Computed values

According to DFT (PBE), the (100) surface of LiCoAs in P4/nmm (3.8 Å film) has a density of electronic states g(E) within roughly 0.2 eV on either side of the Fermi level of 0.766 states/eV per atom, a spin polarization near EF of -56.28 % and a highest spin magnetic moment among all atomic sites of 0.759 Bohr magnetons.

At the DFT (PBEsol) level, the (010) facet of Al3AsSb2 in Imm2 (19.1 Å film) shows a CBM depth below vacuum of 4.39 eV.

At the DFT (PBE) level, the (0001) facet of BaPb3 in R-3m (22.6 Å film) (remark: doubtful: it includes the strain energy of another functional's geometry) shows a surface energy γ of 0.36 J/m^2.

At the DFT (PBE) level, the (001) facet of Zr2Ag in I4/mmm (17.9 Å film) (remark: doubtful: it includes the strain energy of another functional's geometry) shows a surface energy γ of 2.22 J/m^2.

At the RPBE+D3 level, the (100) facet of anti-ThCr2Si2-type La2BiO2 (6.1 Å film) shows a calculated bandgap energy of 0.00 eV.

According to r2SCAN meta-GGA, substitutional Br on the S site in Ga2SeS in P-6m2 (12.5% Br) (remark: doubtful: the moment doesn't fit the electron count, so bands are partly filled on this k-mesh) has a net spin magnetisation per cell of 0.778 Bohr magnetons and a highest spin magnetic moment among all atomic sites of 0.046 Bohr magnetons.

At the DFT-LDA level, a nanosheet of MoTe4Br in P-1 (1 layer) (remark: doubtful) shows a hole effective mass (harmonic mean over directions) of 0.404 mₑ.

At the r2SCAN meta-GGA level, a neutral Zr monovacancy in HfZrO4 in P-4m2 (24-atom cell, from the pure elements) shows an energy of formation of 16.83 eV.